According to isotropic Eliashberg theory in r²SCAN, magnesium niobium boride (Mg2NbB6) in P6/mmm, no. 191 (spin-orbit: if heavy) has a Tc (isotropic Migdal–Eliashberg) of 0.5 K.